Simulation summary

## CdHgZn3Te5 [R3m], As substituting for Te (site 1 of 5), 1 in 20
DFT-r2SCAN results
calculated width of the largest electronic gap close to E$_F$: 0.900 eV
calculated HOMO-LUMO energy gap ΔE$_{HL}$: 0.000 eV

## Na$_2$LiTaS$_4$ [P-42m, No. 111], $\mathrm{W_{Ta}}$ center, 1-in-4 replacement
DFT-r2SCAN results
calculated width of the largest electronic gap close to E$_F$: 2.509 eV
calculated HOMO-LUMO energy gap ΔE$_{HL}$: 0.272 eV

## CsRbSn2O3 [R-3m], P substituting for O, 1 in 12
CAM-B3LYP results
remark: doubtful
calculated width of the largest electronic gap close to E$_F$: 3.179 eV
calculated HOMO-LUMO energy gap ΔE$_{HL}$: 3.179 eV
total magnetization of the cell: 1 μ_B

## Ba3Hf2O7 [I4/mmm]
RS-DDH results
calculated width of the largest electronic gap close to E$_F$: 5.701 eV
calculated HOMO-LUMO energy gap ΔE$_{HL}$: 5.701 eV

## ScIn2AlN4 [P3m1], Zn substituting for Al, 1 in 4
DFT-PBEsol results
remark: doubtful: the moment doesn't fit the electron count, so bands are partly filled on this k-mesh
calculated width of the largest electronic gap close to E$_F$: 1.003 eV
calculated HOMO-LUMO energy gap ΔE$_{HL}$: 0.000 eV

## spinel CdIn2O4 [Fd-3m], Bi substituting for In, 1 in 8
DFT-HSE06 results
calculated width of the largest electronic gap close to E$_F$: 1.506 eV
calculated HOMO-LUMO energy gap ΔE$_{HL}$: 1.506 eV

## In$_5$Ga$_3$P$_4$As$_4$ [R3m, No. 160]
DFT-r2SCAN results
calculated width of the largest electronic gap close to E$_F$: 0.336 eV
calculated HOMO-LUMO energy gap ΔE$_{HL}$: 0.336 eV

## Y2CSe [P63/mmc], Si substituting for C, 1 in 8
DFT-HSE06 results
calculated width of the largest electronic gap close to E$_F$: 0.230 eV
calculated HOMO-LUMO energy gap ΔE$_{HL}$: 0.230 eV